Relaxed structures from a DFT study of Na on Mg's site in MgZnSe2 (P-4m2)

They can include metastable forms and reference structures, such as a clean host or a free molecule. Learned potentials proposed many of the starting structures, and made any amorphous part.

A periodic cell (Mg11NaSe24Zn12, net moment 1 μB), relaxed in HSE06:
48
Lattice="-4.0806 -8.1612 -5.8158 4.0806 -8.1612 5.8158 -8.1612 4.0806 5.8158" pbc="T T T"
Na -4.063 -8.196 -5.785
Zn -6.151 -6.111 -2.868
Se -2.033 -12.295 -1.525
Se -6.126 -8.16 -1.5
Se -2.024 -8.144 -1.508
Se -6.097 -4.064 -1.496
Se -2.035 -4.023 -1.504
Mg -8.172 -8.147 0.007
Mg -4.072 -8.148 -0.004
Mg -8.173 -4.067 -0.019
Mg -4.067 -4.072 0.022
Se -4.048 -10.199 1.469
Se -0.013 -10.239 1.486
Se -8.159 -6.104 1.522
Se -4.081 -6.118 1.522
Se -0.017 -6.097 1.513
Se -8.155 -2.038 1.525
Se -4.077 -2.034 1.535
Se 0.015 -14.166 1.683
Se 0.001 -2.209 1.726
Zn -6.081 -10.231 2.867
Zn -2.042 -10.222 2.89
Zn -6.12 -6.118 2.909
Zn -2.049 -6.145 2.913
Zn -6.121 -2.029 2.912
Zn -10.145 -6.128 2.965
Zn -2.09 -2.07 2.984
Zn -10.157 -1.997 2.955
Se -6.022 -12.239 4.208
Se 1.967 -8.173 4.21
Se -6.105 -8.179 4.257
Se -2.056 -8.189 4.28
Se -6.117 -4.076 4.293
Se -2.049 -4.131 4.332
Se -6.105 0.024 4.274
Mg -8.132 -8.207 5.773
Mg -4.087 -8.172 5.803
Mg 0.009 -8.191 5.77
Mg -8.147 -4.082 5.815
Mg -4.098 -4.091 5.84
Mg 0.015 -4.108 5.824
Mg -8.135 0.02 5.777
Se 0.037 -6.166 7.301
Se -4.071 -6.142 7.323
Se -4.07 -2.03 7.318
Zn -6.135 -6.096 8.675
Zn -2.004 -6.09 8.687
Zn -6.116 -2.075 8.687

A periodic cell (Mg11NaSe24Zn12, charge -1), relaxed in HSE06:
48
Lattice="-4.0806 -8.1612 -5.8158 4.0806 -8.1612 5.8158 -8.1612 4.0806 5.8158" pbc="T T T"
Zn -2.054 -10.246 -2.882
Zn -6.098 -6.082 -2.894
Zn -2.056 -6.083 -2.877
Se -2.019 -12.293 -1.509
Se -6.132 -8.15 -1.516
Se -2.03 -8.16 -1.533
Se -6.111 -4.047 -1.484
Se -2.016 -4.036 -1.497
Mg 0.007 -12.274 0.013
Mg -0.01 -8.16 -0.014
Mg -4.072 -8.143 -0.036
Na -12.237 -4.079 -0.001
Mg -8.179 -4.071 -0.011
Mg -4.057 -4.063 0.006
Mg 0.011 -4.043 0.02
Se -4.056 -10.185 1.463
Se -0.025 -10.204 1.476
Se -8.174 -6.114 1.521
Se -4.085 -6.117 1.51
Se -0.033 -6.117 1.482
Se -8.172 -2.04 1.533
Se -4.066 -2.033 1.536
Se 0.012 -14.194 1.609
Se 0.003 -2.124 1.616
Zn -6.091 -10.223 2.868
Zn -2.041 -10.202 2.895
Zn 2.005 -10.185 2.881
Zn 2.006 -6.15 2.882
Zn -6.127 -6.124 2.901
Zn -2.042 -6.128 2.909
Zn -2.017 -2.068 2.941
Zn -6.118 -2.029 2.902
Se -6.024 -12.241 4.201
Se 1.956 -8.17 4.206
Se -6.129 -8.175 4.274
Se -2.07 -8.169 4.295
Se -6.12 -4.08 4.293
Se -2.061 -4.114 4.338
Se -6.123 0.016 4.284
Mg -4.105 -8.174 5.813
Mg 0.01 -8.185 5.772
Mg -4.1 -4.093 5.843
Mg 0.017 -4.103 5.81
Mg -4.087 0.011 5.81
Se 0.042 -6.155 7.305
Se -4.085 -6.144 7.333
Se -4.088 -2.029 7.32
Zn -2.002 -6.1 8.688

A periodic cell (Mg11NaSe24Zn12, net moment 1 μB), relaxed in HSE06:
48
Lattice="-4.0806 -8.1612 -5.8158 4.0806 -8.1612 5.8158 -8.1612 4.0806 5.8158" pbc="T T T"
Zn -2.051 -10.239 -2.909
Zn -6.228 -6.116 -2.833
Se -2.055 -12.306 -1.56
Se -6.138 -8.171 -1.511
Se -2.026 -8.181 -1.519
Se -6.103 -4.055 -1.496
Se -2.019 -4.032 -1.49
Na -0.003 -16.19 0.001
Mg -4.079 -8.141 -0.024
Mg -8.178 -4.087 -0.009
Mg -4.062 -4.069 0.026
Se -4.052 -10.2 1.444
Se -0.009 -10.294 1.505
Se -8.171 -6.123 1.52
Se -4.087 -6.123 1.51
Se -0.038 -6.131 1.468
Se -8.149 -2.046 1.52
Se -4.079 -2.035 1.537
Se -0.009 -2.055 1.608
Se 0.015 -13.991 1.778
Zn -6.084 -10.249 2.84
Zn -2.064 -10.212 2.882
Zn -6.128 -6.123 2.889
Zn -2.046 -6.138 2.895
Zn -2.038 -2.079 2.929
Zn -6.113 -2.037 2.924
Zn -10.084 -2.02 3.006
Se -6.021 -12.236 4.208
Se -6.095 -8.193 4.235
Se 1.942 -8.173 4.203
Se -2.074 -8.184 4.271
Se -6.124 -4.095 4.293
Se -2.057 -4.122 4.309
Se -6.121 0.011 4.288
Mg -8.151 -8.17 5.679
Mg -4.096 -8.173 5.806
Mg -0.011 -8.198 5.768
Mg -8.155 -4.123 5.816
Mg -4.092 -4.1 5.824
Mg 0.004 -4.109 5.795
Mg -4.097 -0.004 5.823
Mg -8.133 0.055 5.843
Se 0.015 -6.159 7.292
Se -4.07 -6.145 7.32
Se -4.083 -2.05 7.312
Zn -6.107 -6.106 8.696
Zn -2.017 -6.104 8.706
Zn -6.156 -2.1 8.657

A periodic cell (Mg11NaSe24Zn12, charge +3, net moment 2 μB), relaxed in HSE06:
48
Lattice="-4.0806 -8.1612 -5.8158 4.0806 -8.1612 5.8158 -8.1612 4.0806 5.8158" pbc="T T T"
Zn -6.471 -6.199 -2.955
Se -2.292 -12.085 -1.672
Se -6.093 -4.161 -1.655
Se -6.148 -8.18 -1.59
Se -2.026 -8.122 -1.518
Se -1.999 -4.02 -1.374
Mg -8.087 -4.136 -0.144
Mg -4.142 -8.161 -0.024
Mg -4.166 -4.171 0.009
Se -0.769 -14.24 0.914
Na -10.887 -3.676 1.239
Se -8.095 -6.122 1.413
Se -8.172 -2.071 1.402
Se -4.067 -2.074 1.429
Se -0.087 -10.306 1.472
Se -4.113 -10.188 1.512
Se -4.036 -6.172 1.513
Se 0.072 -6.242 1.618
Se 0.028 -2.17 1.695
Zn -6.162 -10.192 2.848
Zn -6.072 -2.104 2.825
Zn -2.108 -10.223 2.898
Zn -6.069 -6.156 2.864
Zn -2.023 -6.174 2.919
Zn -9.982 -6.029 2.87
Zn -2.159 -2.095 2.944
Zn -9.509 -1.949 3.372
Se -6.267 -12.28 4.229
Se -6.177 -4.113 4.217
Se -6.113 -8.187 4.253
Se -1.906 -8.218 4.282
Se -2.119 -4.127 4.274
Se -6.169 -0.109 4.272
Se 2.665 -7.57 5.009
Mg -8.285 -8.003 5.484
Mg -4.012 -8.145 5.703
Mg -8.103 -4.133 5.85
Mg -4.169 -4.066 5.752
Mg -0.147 -4.053 5.845
Mg -4.097 -0.052 5.76
Mg 0.084 -8.124 5.871
Mg -8.053 -0.109 5.938
Se -4.162 -6.134 7.264
Se -0.305 -6.1 7.336
Se -4.105 -2.061 7.312
Zn -6.177 -6.689 8.332
Zn -2.268 -6.245 8.776
Zn -6.034 -1.952 8.761

A periodic cell (Mg11NaSe24Zn12, charge +2, net moment 1 μB), relaxed in HSE06 with forces of up to 0.18 eV/Å left:
48
Lattice="-4.0806 -8.1612 -5.8158 4.0806 -8.1612 5.8158 -8.1612 4.0806 5.8158" pbc="T T T"
Zn -6.468 -6.187 -3.023
Se -2.289 -12.101 -1.688
Se -5.997 -4.176 -1.697
Se -6.161 -8.158 -1.595
Se -2.027 -8.128 -1.546
Se -1.975 -4.03 -1.393
Mg -8.056 -4.143 -0.259
Mg -4.143 -8.149 -0.042
Mg -4.129 -4.15 0.014
Se -0.827 -14.377 0.821
Na -10.869 -3.689 1.215
Se -0.071 -10.331 1.443
Se -8.075 -6.093 1.407
Se -8.124 -2.084 1.395
Se -4.073 -2.051 1.43
Se -4.114 -10.17 1.488
Se -4.048 -6.162 1.507
Se 0.047 -6.242 1.589
Se 0.014 -2.158 1.675
Zn -9.988 -6.058 2.837
Zn -6.062 -2.071 2.845
Zn -6.117 -10.285 2.933
Zn -2.109 -10.238 2.869
Zn -6.081 -6.152 2.881
Zn -2.035 -6.17 2.917
Zn -2.162 -2.078 2.944
Zn 2.086 -6.102 2.975
Zn -9.483 -1.957 3.343
Se -6.156 -4.096 4.234
Se -6.113 -8.181 4.264
Se -1.965 -8.225 4.263
Se -2.126 -4.118 4.278
Se -6.139 -0.071 4.287
Se -6.193 -12.231 4.383
Se 2.399 -7.649 4.953
Mg -8.3 -8.092 5.494
Mg -4.032 -8.128 5.74
Mg -8.11 -4.146 5.833
Mg -4.159 -4.056 5.8
Mg -0.132 -4.055 5.844
Mg -4.088 -0.06 5.804
Mg 0.003 -8.072 5.871
Mg -8.033 -0.096 5.929
Se -4.111 -6.118 7.313
Se -0.345 -6.077 7.343
Se -4.091 -2.062 7.37
Zn -6.153 -6.658 8.329
Zn -2.211 -6.088 8.905

A periodic cell (Mg11NaSe24Zn12, charge +1), relaxed in DD-RSH-CAM with forces of up to 0.21 eV/Å left:
48
Lattice="-4.0806 -8.1612 -5.8158 4.0806 -8.1612 5.8158 -8.1612 4.0806 5.8158" pbc="T T T"
Zn -6.448 -6.232 -3.026
Se -5.992 -4.196 -1.681
Se -2.189 -12.096 -1.559
Se -6.165 -8.189 -1.567
Se -2.026 -8.185 -1.565
Se -1.983 -4.055 -1.376
Mg -8.046 -4.174 -0.243
Mg -4.121 -8.13 -0.071
Mg -4.127 -4.138 0.025
Mg 0.107 -4.071 0.183
Se -0.793 -14.451 0.825
Na -10.824 -3.712 1.189
Se -4.102 -10.161 1.447
Se -8.174 -6.096 1.432
Se -8.125 -2.095 1.392
Se -4.048 -2.056 1.444
Se -0.064 -1.931 1.4
Se -0.053 -10.318 1.459
Se -4.075 -6.162 1.507
Se 0.047 -6.218 1.562
Zn -10.29 -6.186 2.731
Zn -6.108 -10.265 2.901
Zn -2.113 -10.248 2.872
Zn -2.032 -6.157 2.916
Zn -6.144 -6.148 2.87
Zn -6.048 -2.061 2.85
Zn -1.989 -2.103 2.87
Zn 2.06 -6.04 3.03
Zn -9.491 -1.994 3.367
Se -6.096 -8.178 4.286
Se -1.956 -8.23 4.281
Se -6.157 -4.093 4.26
Se -2.115 -4.114 4.299
Se -6.163 -0.075 4.322
Se -6.149 -12.199 4.361
Se 2.39 -7.638 4.938
Mg -8.256 -8.141 5.57
Mg -4.021 -8.139 5.749
Mg -8.132 -4.144 5.826
Mg -0.099 -4.077 5.828
Mg -4.146 -4.04 5.807
Mg -4.091 -0.04 5.809
Mg 0.023 -8.093 5.883
Se -4.106 -6.115 7.301
Se -0.34 -6.091 7.338
Se -4.113 -2.044 7.362
Zn -6.14 -6.639 8.379
Zn -2.208 -6.09 8.924

A periodic cell (Mg11NaSe24Zn12, net moment 1 μB), relaxed in DD-RSH-CAM:
48
Lattice="-4.0806 -8.1612 -5.8158 4.0806 -8.1612 5.8158 -8.1612 4.0806 5.8158" pbc="T T T"
Zn -6.16 -6.109 -2.864
Se -2.038 -12.295 -1.513
Se -6.123 -8.157 -1.484
Se -2.025 -8.142 -1.491
Se -6.093 -4.063 -1.481
Se -2.04 -4.024 -1.492
Mg -8.17 -8.148 0.006
Mg -4.072 -8.148 0
Mg -8.169 -4.066 -0.023
Mg -4.069 -4.072 0.022
Na 0.018 -0.037 0.026
Se -4.049 -10.2 1.455
Se -0.013 -10.241 1.47
Se -8.155 -6.102 1.502
Se -4.08 -6.117 1.508
Se -0.017 -6.09 1.495
Se -8.152 -2.039 1.507
Se -4.081 -2.032 1.517
Se 0.014 -14.166 1.672
Se 0.002 -2.217 1.722
Zn -6.082 -10.233 2.868
Zn -2.043 -10.222 2.891
Zn -6.12 -6.118 2.91
Zn -2.049 -6.147 2.914
Zn -6.122 -2.03 2.913
Zn -10.13 -6.124 2.972
Zn -2.104 -2.066 2.99
Zn -10.149 -1.999 2.957
Se -6.021 -12.241 4.225
Se 1.966 -8.175 4.229
Se -6.105 -8.18 4.272
Se -2.058 -8.19 4.295
Se -6.117 -4.076 4.309
Se -2.044 -4.13 4.343
Se -6.102 0.024 4.288
Mg -8.134 -8.205 5.767
Mg -4.086 -8.172 5.802
Mg 0.006 -8.189 5.766
Mg -8.147 -4.081 5.817
Mg -4.095 -4.09 5.838
Mg 0.014 -4.109 5.826
Mg -8.137 0.017 5.765
Se 0.034 -6.168 7.285
Se -4.07 -6.142 7.306
Se -4.07 -2.031 7.303
Zn -6.132 -6.095 8.675
Zn -2.004 -6.089 8.687
Zn -6.116 -2.079 8.688

A periodic cell (Mg11NaSe24Zn12, charge -1), relaxed in DD-RSH-CAM:
48
Lattice="-4.0806 -8.1612 -5.8158 4.0806 -8.1612 5.8158 -8.1612 4.0806 5.8158" pbc="T T T"
Zn -2.054 -10.246 -2.883
Zn -6.098 -6.082 -2.895
Zn -2.056 -6.083 -2.877
Se -2.019 -12.293 -1.496
Se -6.132 -8.15 -1.504
Se -2.03 -8.16 -1.52
Se -6.111 -4.047 -1.471
Se -2.016 -4.036 -1.485
Mg 0.007 -12.274 0.013
Mg -0.01 -8.159 -0.013
Mg -4.072 -8.142 -0.035
Na -12.236 -4.079 0
Mg -8.179 -4.071 -0.011
Mg -4.057 -4.063 0.006
Mg 0.011 -4.043 0.02
Se -4.056 -10.186 1.451
Se -0.025 -10.204 1.463
Se -8.174 -6.114 1.508
Se -4.085 -6.117 1.497
Se -0.034 -6.117 1.469
Se -8.172 -2.04 1.52
Se -4.066 -2.033 1.523
Se 0.011 -14.194 1.596
Se 0.003 -2.124 1.603
Zn -6.091 -10.223 2.868
Zn -2.041 -10.203 2.895
Zn 2.005 -10.185 2.881
Zn 2.006 -6.15 2.882
Zn -6.128 -6.124 2.9
Zn -2.042 -6.128 2.908
Zn -2.018 -2.069 2.941
Zn -6.118 -2.029 2.902
Se -6.024 -12.241 4.213
Se 1.956 -8.17 4.218
Se -6.129 -8.174 4.287
Se -2.07 -8.169 4.308
Se -6.12 -4.08 4.305
Se -6.123 0.016 4.297
Se -2.061 -4.114 4.351
Mg -4.104 -8.174 5.813
Mg 0.011 -8.184 5.773
Mg -4.099 -4.093 5.844
Mg 0.017 -4.102 5.811
Mg -4.087 0.011 5.81
Se 0.042 -6.155 7.292
Se -4.085 -6.144 7.32
Se -4.088 -2.029 7.308
Zn -2.002 -6.101 8.687

A periodic cell (Mg11NaSe24Zn12, net moment 1 μB), relaxed in DD-RSH-CAM:
48
Lattice="-4.0806 -8.1612 -5.8158 4.0806 -8.1612 5.8158 -8.1612 4.0806 5.8158" pbc="T T T"
Zn -2.053 -10.241 -2.912
Zn -6.248 -6.121 -2.823
Se -2.057 -12.306 -1.546
Se -6.136 -8.176 -1.495
Se -2.027 -8.189 -1.502
Se -6.094 -4.057 -1.485
Se -2.025 -4.036 -1.478
Na -0.003 -16.19 -0.001
Mg -4.079 -8.142 -0.022
Mg -8.171 -4.09 -0.012
Mg -4.061 -4.069 0.029
Se -4.052 -10.202 1.429
Se -0.038 -6.132 1.448
Se -0.007 -10.302 1.49
Se -8.17 -6.123 1.505
Se -4.085 -6.124 1.496
Se -8.145 -2.048 1.499
Se -4.081 -2.034 1.523
Se -0.01 -2.049 1.586
Se 0.015 -13.966 1.781
Zn -6.084 -10.248 2.837
Zn -2.064 -10.211 2.882
Zn -6.126 -6.121 2.888
Zn -2.043 -6.138 2.895
Zn -2.037 -2.082 2.927
Zn -6.113 -2.038 2.925
Zn -10.064 -2.027 3.018
Se -6.018 -12.233 4.225
Se -6.091 -8.194 4.248
Se 1.94 -8.17 4.219
Se -2.074 -8.184 4.285
Se -6.125 -4.095 4.309
Se -2.059 -4.122 4.324
Se -6.123 0.011 4.305
Mg -8.151 -8.157 5.664
Mg -4.093 -8.172 5.805
Mg -0.013 -8.2 5.767
Mg -8.155 -4.127 5.819
Mg -4.092 -4.1 5.823
Mg 0.002 -4.108 5.792
Mg -4.097 -0.003 5.823
Mg -8.137 0.056 5.845
Se 0.009 -6.159 7.274
Se -4.07 -6.145 7.306
Se -4.084 -2.05 7.297
Zn -6.106 -6.105 8.699
Zn -2.02 -6.105 8.709
Zn -6.16 -2.099 8.655

A periodic cell (Mg11NaSe24Zn12, charge +3, net moment 2 μB), relaxed in DD-RSH-CAM with forces of up to 0.11 eV/Å left:
48
Lattice="-4.0806 -8.1612 -5.8158 4.0806 -8.1612 5.8158 -8.1612 4.0806 5.8158" pbc="T T T"
Zn -6.456 -6.195 -2.952
Se -2.297 -12.097 -1.666
Se -6.148 -8.181 -1.575
Se -6.098 -4.153 -1.635
Se -2.031 -8.12 -1.514
Se -1.994 -3.991 -1.35
Mg -8.083 -4.131 -0.131
Mg -4.14 -8.166 -0.025
Mg -4.164 -4.17 0.004
Se -0.73 -14.256 0.925
Na -10.869 -3.678 1.249
Se -8.095 -6.126 1.395
Se -8.193 -2.066 1.39
Se -4.072 -2.07 1.406
Se -0.096 -10.309 1.451
Se -4.118 -10.19 1.5
Se -4.037 -6.172 1.493
Se 0.067 -6.246 1.598
Se 0.028 -2.163 1.673
Zn -6.169 -10.174 2.842
Zn -6.078 -2.107 2.811
Zn -2.109 -10.218 2.896
Zn -6.068 -6.157 2.862
Zn -2.027 -6.173 2.918
Zn -9.97 -6.035 2.88
Zn -2.175 -2.091 2.946
Zn -9.507 -1.932 3.39
Se -6.265 -12.281 4.242
Se -6.184 -4.111 4.227
Se -6.122 -8.183 4.274
Se -1.902 -8.215 4.299
Se -2.122 -4.124 4.283
Se -6.172 -0.117 4.283
Se 2.699 -7.596 5.04
Mg -8.302 -8.018 5.486
Mg -4.013 -8.145 5.699
Mg -4.17 -4.066 5.746
Mg -8.112 -4.138 5.845
Mg -0.147 -4.052 5.84
Mg -4.099 -0.056 5.757
Mg 0.093 -8.115 5.87
Mg -8.052 -0.111 5.94
Se -4.163 -6.132 7.242
Se -0.292 -6.096 7.325
Se -4.111 -2.064 7.295
Zn -6.182 -6.671 8.335
Zn -2.27 -6.258 8.764
Zn -6.036 -1.971 8.765

A periodic cell (Mg11NaSe24Zn12, charge +2, net moment 1 μB), relaxed in DD-RSH-CAM with forces of up to 0.11 eV/Å left:
48
Lattice="-4.0806 -8.1612 -5.8158 4.0806 -8.1612 5.8158 -8.1612 4.0806 5.8158" pbc="T T T"
Zn -6.457 -6.183 -3.025
Se -2.297 -12.105 -1.683
Se -5.994 -4.17 -1.683
Se -6.163 -8.156 -1.579
Se -2.035 -8.118 -1.541
Se -1.968 -3.998 -1.367
Mg -8.053 -4.137 -0.258
Mg -4.145 -8.155 -0.044
Mg -4.126 -4.147 0.01
Se -0.803 -14.406 0.816
Na -10.853 -3.7 1.22
Se -0.079 -10.337 1.42
Se -8.063 -6.093 1.386
Se -8.145 -2.081 1.382
Se -4.077 -2.045 1.408
Se -4.117 -10.168 1.478
Se -4.045 -6.162 1.486
Se 0.046 -6.251 1.571
Se 0.027 -2.179 1.689
Zn -6.069 -2.071 2.831
Zn -6.12 -10.286 2.94
Zn -2.107 -10.231 2.868
Zn -6.073 -6.155 2.879
Zn -2.037 -6.168 2.913
Zn -9.948 -6.054 2.861
Zn 2.087 -6.115 2.977
Zn -2.187 -2.074 2.954
Zn -9.485 -1.933 3.355
Se -6.162 -4.093 4.243
Se -6.124 -8.18 4.283
Se -1.965 -8.22 4.278
Se -2.133 -4.118 4.289
Se -6.14 -0.075 4.295
Se -6.186 -12.235 4.4
Se 2.401 -7.67 4.963
Mg -8.317 -8.115 5.496
Mg -4.036 -8.13 5.736
Mg -8.119 -4.153 5.826
Mg -4.163 -4.056 5.798
Mg -0.137 -4.047 5.839
Mg -4.091 -0.063 5.803
Mg 0.004 -8.062 5.87
Mg -8.027 -0.102 5.931
Se -4.111 -6.117 7.294
Se -0.338 -6.068 7.329
Se -4.091 -2.064 7.355
Zn -6.157 -6.635 8.335
Zn -2.212 -6.084 8.898
